First-principles data

Q: What does PBEsol + Boltzmann transport with a constant mean free path give for tetragonal IrBaGe3 in No. 107 (after r2SCAN structural relaxation) (remark: the same calculation in r2SCAN missed its lab check; the mean Hall coefficient's sign depends on the scattering that is assumed)?
A: The ordinary weak-field Hall coefficient at 295 K (negative if electron-like) (field along a) is -1.23 ×10⁻¹⁰ m³/C, the ordinary weak-field Hall coefficient at 295 K (negative if electron-like) (field along c) is 2.44 ×10⁻¹⁰ m³/C and the ordinary weak-field Hall coefficient at 295 K (negative if electron-like) (averaged over directions) is -0.004 ×10⁻¹⁰ m³/C.

Task: estimate the r2SCAN + Boltzmann transport with a constant relaxation time result for orthorhombic Ga3Zr2 in No. 43 (r²SCAN meta-GGA geometry, axes labelled b, a, c from longest to shortest) (remark: this method missed its lab check on Hall coefficients for a constant mean free path).
Answer: ordinary weak-field Hall coefficient at 295 K (negative if electron-like) (field along a) 1.80 ×10⁻¹⁰ m³/C, ordinary weak-field Hall coefficient at 295 K (negative if electron-like) (field along b) 0.414 ×10⁻¹⁰ m³/C, ordinary weak-field Hall coefficient at 295 K (negative if electron-like) (field along c) 6.01 ×10⁻¹⁰ m³/C and ordinary weak-field Hall coefficient at 295 K (negative if electron-like) (averaged over directions) 2.74 ×10⁻¹⁰ m³/C

Task: estimate the HSE06 + Boltzmann transport with a constant relaxation time result for SrAl2 in Imma (r2SCAN structure, axes a < c < b) (remark: the same calculation in r2SCAN missed its lab check on Hall coefficients for a constant mean free path; a component's sign depends on the scattering that is assumed; so anisotropic that a polycrystal's value can lie far from the mean).
Answer: ordinary weak-field Hall coefficient at 295 K (negative if electron-like) (field along a) 3.89 ×10⁻¹⁰ m³/C, ordinary weak-field Hall coefficient at 295 K (negative if electron-like) (field along b) 27.1 ×10⁻¹⁰ m³/C, ordinary weak-field Hall coefficient at 295 K (negative if electron-like) (field along c) 7.29 ×10⁻¹⁰ m³/C and ordinary weak-field Hall coefficient at 295 K (negative if electron-like) (averaged over directions) 12.8 ×10⁻¹⁰ m³/C

Q: What does PBEsol + Boltzmann transport with a constant mean free path give for cubic La3Se4 in No. 220 (after r2SCAN structural relaxation) (remark: the same calculation in r2SCAN missed its lab check; without dispersion, so weakly bound layers or chains may lie too far apart)?
A: The ordinary weak-field Hall coefficient at 295 K (negative if electron-like) is -9.79 ×10⁻¹⁰ m³/C.

Q: What does LAK + Boltzmann transport with a constant mean free path give for C14 Laves phase Os2Lu (after r2SCAN structural relaxation) (remark: the same calculation in r2SCAN missed its lab check; a component's sign depends on the scattering that is assumed; so anisotropic that a polycrystal's value can lie far from the mean)?
A: The ordinary weak-field Hall coefficient at 295 K (negative if electron-like) (field along a) is 0.862 ×10⁻¹⁰ m³/C, the ordinary weak-field Hall coefficient at 295 K (negative if electron-like) (field along c) is 3.29 ×10⁻¹⁰ m³/C and the ordinary weak-field Hall coefficient at 295 K (negative if electron-like) (averaged over directions) is 1.67 ×10⁻¹⁰ m³/C.

Q: What does LAK + Boltzmann transport with a constant mean free path give for Lu8Te in P-62m (r2SCAN structure) (remark: the same calculation in r2SCAN missed its lab check; a component's sign depends on the scattering that is assumed; so anisotropic that a polycrystal's value can lie far from the mean)?
A: The ordinary weak-field Hall coefficient at 295 K (negative if electron-like) (field along a) is -4.29 ×10⁻¹⁰ m³/C, the ordinary weak-field Hall coefficient at 295 K (negative if electron-like) (field along c) is 3.36 ×10⁻¹⁰ m³/C and the ordinary weak-field Hall coefficient at 295 K (negative if electron-like) (averaged over directions) is -1.74 ×10⁻¹⁰ m³/C.

Task: estimate the r2SCAN + Boltzmann transport with electron-phonon scattering result for cubic InIrLi2 in No. 216 (remark: this method missed its lab check on Hall coefficients for a constant mean free path).
Answer: ordinary weak-field Hall coefficient at 295 K (negative if electron-like) 1.24 ×10⁻¹⁰ m³/C and phonon-limited Hall mobility at 295 K 16 cm²/(V s)

Q: What does r2SCAN with spin–orbit coupling + Boltzmann transport with a constant mean free path give for α-NiAs2 (structure optimized with r2SCAN, axes chosen so that c > b > a) (remark: the same calculation in r2SCAN missed its lab check; a component's sign depends on the scattering that is assumed)?
A: The ordinary weak-field Hall coefficient at 295 K (negative if electron-like) (field along a) is -9.65 ×10⁻¹⁰ m³/C, the ordinary weak-field Hall coefficient at 295 K (negative if electron-like) (field along b) is 6.55 ×10⁻¹⁰ m³/C, the ordinary weak-field Hall coefficient at 295 K (negative if electron-like) (field along c) is -8.51 ×10⁻¹⁰ m³/C and the ordinary weak-field Hall coefficient at 295 K (negative if electron-like) (averaged over directions) is -3.87 ×10⁻¹⁰ m³/C.

Q: What does r2SCAN + Boltzmann transport with a constant mean free path give for orthorhombic Tl11Cd2Cs5 in No. 38 (r2SCAN-optimized geometry with lattice parameters a < c < b) (remark: this method missed its lab check; so anisotropic that a polycrystal's value can lie far from the mean)?
A: The ordinary weak-field Hall coefficient at 295 K (negative if electron-like) (field along a) is 147 ×10⁻¹⁰ m³/C, the ordinary weak-field Hall coefficient at 295 K (negative if electron-like) (field along b) is 69.1 ×10⁻¹⁰ m³/C, the ordinary weak-field Hall coefficient at 295 K (negative if electron-like) (field along c) is 55.1 ×10⁻¹⁰ m³/C and the ordinary weak-field Hall coefficient at 295 K (negative if electron-like) (averaged over directions) is 90.4 ×10⁻¹⁰ m³/C.

Task: estimate the r2SCAN with spin–orbit coupling + Boltzmann transport with a constant relaxation time result for ScCd3 in P63/mmc (r2SCAN structure) (remark: the same calculation in r2SCAN missed its lab check on Hall coefficients for a constant mean free path; the mean Hall coefficient's sign depends on the scattering that is assumed).
Answer: ordinary weak-field Hall coefficient at 295 K (negative if electron-like) (field along a) -0.833 ×10⁻¹⁰ m³/C, ordinary weak-field Hall coefficient at 295 K (negative if electron-like) (field along c) 0.423 ×10⁻¹⁰ m³/C and ordinary weak-field Hall coefficient at 295 K (negative if electron-like) (averaged over directions) -0.414 ×10⁻¹⁰ m³/C

Q: What does HSE06 + Boltzmann transport with a constant mean free path give for hexagonal Cs7O in No. 187 (after r2SCAN structural relaxation) (remark: the same calculation in r2SCAN missed its lab check)?
A: The ordinary weak-field Hall coefficient at 295 K (negative if electron-like) (field along a) is -14.0 ×10⁻¹⁰ m³/C, the ordinary weak-field Hall coefficient at 295 K (negative if electron-like) (field along c) is -7.76 ×10⁻¹⁰ m³/C and the ordinary weak-field Hall coefficient at 295 K (negative if electron-like) (averaged over directions) is -11.9 ×10⁻¹⁰ m³/C.

Q: What does PBEsol + Boltzmann transport with a constant mean free path give for MoSi2-type AlAu2 (after r2SCAN structural relaxation) (remark: the same calculation in r2SCAN missed its lab check; the lattice has imaginary phonons at 295 K in one or more functionals)?
A: The ordinary weak-field Hall coefficient at 295 K (negative if electron-like) (field along a) is 1.79 ×10⁻¹⁰ m³/C, the ordinary weak-field Hall coefficient at 295 K (negative if electron-like) (field along c) is 1.59 ×10⁻¹⁰ m³/C and the ordinary weak-field Hall coefficient at 295 K (negative if electron-like) (averaged over directions) is 1.73 ×10⁻¹⁰ m³/C.

Task: estimate the r2SCAN + Boltzmann transport with a constant relaxation time result for tetragonal Al2BaGe2 in No. 139 (after r2SCAN structural relaxation) (remark: this method missed its lab check on Hall coefficients for a constant mean free path).
Answer: ordinary weak-field Hall coefficient at 295 K (negative if electron-like) (field along a) 4.94 ×10⁻¹⁰ m³/C, ordinary weak-field Hall coefficient at 295 K (negative if electron-like) (field along c) -2.07 ×10⁻¹⁰ m³/C and ordinary weak-field Hall coefficient at 295 K (negative if electron-like) (averaged over directions) 2.60 ×10⁻¹⁰ m³/C

Task: estimate the r2SCAN + Boltzmann transport with a constant relaxation time result for orthorhombic AuCa3 in No. 62 (r²SCAN meta-GGA geometry, axes labelled b, a, c from longest to shortest) (remark: this method missed its lab check on Hall coefficients for a constant mean free path; a component's sign depends on the scattering that is assumed).
Answer: ordinary weak-field Hall coefficient at 295 K (negative if electron-like) (field along a) 4.59 ×10⁻¹⁰ m³/C, ordinary weak-field Hall coefficient at 295 K (negative if electron-like) (field along b) 5.03 ×10⁻¹⁰ m³/C, ordinary weak-field Hall coefficient at 295 K (negative if electron-like) (field along c) 5.21 ×10⁻¹⁰ m³/C and ordinary weak-field Hall coefficient at 295 K (negative if electron-like) (averaged over directions) 4.94 ×10⁻¹⁰ m³/C

Task: estimate the r2SCAN with spin–orbit coupling + Boltzmann transport with a constant mean free path result for tetragonal Ru4LaB4 in No. 86 (after r2SCAN structural relaxation) (remark: the same calculation in r2SCAN missed its lab check).
Answer: ordinary weak-field Hall coefficient at 295 K (negative if electron-like) (field along a) 6.17 ×10⁻¹⁰ m³/C, ordinary weak-field Hall coefficient at 295 K (negative if electron-like) (field along c) 1.75 ×10⁻¹⁰ m³/C and ordinary weak-field Hall coefficient at 295 K (negative if electron-like) (averaged over directions) 4.70 ×10⁻¹⁰ m³/C

Task: estimate the r2SCAN with spin–orbit coupling + Boltzmann transport with a constant mean free path result for cubic Al2RhLi in No. 225 (after r2SCAN structural relaxation) (remark: the same calculation in r2SCAN missed its lab check).
Answer: ordinary weak-field Hall coefficient at 295 K (negative if electron-like) 0.591 ×10⁻¹⁰ m³/C

Task: estimate the r2SCAN + Boltzmann transport with a constant relaxation time result for tetragonal Cu2SrSi2 in No. 139 (after r2SCAN structural relaxation) (remark: this method missed its lab check on Hall coefficients for a constant mean free path).
Answer: ordinary weak-field Hall coefficient at 295 K (negative if electron-like) (field along a) 0.722 ×10⁻¹⁰ m³/C, ordinary weak-field Hall coefficient at 295 K (negative if electron-like) (field along c) -0.056 ×10⁻¹⁰ m³/C and ordinary weak-field Hall coefficient at 295 K (negative if electron-like) (averaged over directions) 0.462 ×10⁻¹⁰ m³/C

Q: What does HSE06 + Boltzmann transport with a constant relaxation time give for hexagonal GaSrGe in No. 194 (after r2SCAN structural relaxation) (remark: the same calculation in r2SCAN missed its lab check on Hall coefficients for a constant mean free path; the mean Hall coefficient's sign depends on the scattering that is assumed)?
A: The ordinary weak-field Hall coefficient at 295 K (negative if electron-like) (field along a) is -4.33 ×10⁻¹⁰ m³/C, the ordinary weak-field Hall coefficient at 295 K (negative if electron-like) (field along c) is -2.31 ×10⁻¹⁰ m³/C and the ordinary weak-field Hall coefficient at 295 K (negative if electron-like) (averaged over directions) is -3.66 ×10⁻¹⁰ m³/C.

Q: What does r2SCAN + Boltzmann transport with a constant mean free path give for rhombohedral Pb2Ni3S2 in No. 166 (after r2SCAN structural relaxation) (remark: this method missed its lab check; the bands' parts of the mean Hall coefficient nearly cancel, so unequal scattering could change even its sign)?
A: The ordinary weak-field Hall coefficient at 295 K (negative if electron-like) (field along a) is -5.17 ×10⁻¹⁰ m³/C, the ordinary weak-field Hall coefficient at 295 K (negative if electron-like) (field along c) is -5.65 ×10⁻¹⁰ m³/C and the ordinary weak-field Hall coefficient at 295 K (negative if electron-like) (averaged over directions) is -5.33 ×10⁻¹⁰ m³/C.

Task: estimate the LAK + Boltzmann transport with a constant relaxation time result for CaCu in P21/m (r2SCAN structure, axes b < a < c) (remark: the same calculation in r2SCAN missed its lab check on Hall coefficients for a constant mean free path; so anisotropic that a polycrystal's value can lie far from the mean).
Answer: ordinary weak-field Hall coefficient at 295 K (negative if electron-like) (averaged over directions) -2.74 ×10⁻¹⁰ m³/C

Task: estimate the HSE06 + Boltzmann transport with a constant relaxation time result for cubic PtLi2Sb in No. 216 (after r2SCAN structural relaxation) (remark: the same calculation in r2SCAN missed its lab check on Hall coefficients for a constant mean free path).
Answer: ordinary weak-field Hall coefficient at 295 K (negative if electron-like) 2.27 ×10⁻¹⁰ m³/C

Q: What does LAK + Boltzmann transport with a constant relaxation time give for tetragonal Zn12Lu in No. 139 (after r2SCAN structural relaxation) (remark: the same calculation in r2SCAN missed its lab check on Hall coefficients for a constant mean free path; the mean Hall coefficient's sign depends on the scattering that is assumed)?
A: The ordinary weak-field Hall coefficient at 295 K (negative if electron-like) (field along a) is -2.59 ×10⁻¹⁰ m³/C, the ordinary weak-field Hall coefficient at 295 K (negative if electron-like) (field along c) is 1.39 ×10⁻¹⁰ m³/C and the ordinary weak-field Hall coefficient at 295 K (negative if electron-like) (averaged over directions) is -1.26 ×10⁻¹⁰ m³/C.

Q: What does LAK + Boltzmann transport with a constant mean free path give for tetragonal SnP (after r2SCAN structural relaxation) (remark: the same calculation in r2SCAN missed its lab check; so anisotropic that a polycrystal's value can lie far from the mean)?
A: The ordinary weak-field Hall coefficient at 295 K (negative if electron-like) (field along a) is -2.85 ×10⁻¹⁰ m³/C, the ordinary weak-field Hall coefficient at 295 K (negative if electron-like) (field along c) is -2.85 ×10⁻¹⁰ m³/C and the ordinary weak-field Hall coefficient at 295 K (negative if electron-like) (averaged over directions) is -2.85 ×10⁻¹⁰ m³/C.

Q: What does HSE06 + Boltzmann transport with a constant mean free path give for tetragonal Pt2YSi2 in No. 129 (after r2SCAN structural relaxation) (remark: the same calculation in r2SCAN missed its lab check)?
A: The ordinary weak-field Hall coefficient at 295 K (negative if electron-like) (field along a) is 1.13 ×10⁻¹⁰ m³/C, the ordinary weak-field Hall coefficient at 295 K (negative if electron-like) (field along c) is 1.26 ×10⁻¹⁰ m³/C and the ordinary weak-field Hall coefficient at 295 K (negative if electron-like) (averaged over directions) is 1.18 ×10⁻¹⁰ m³/C.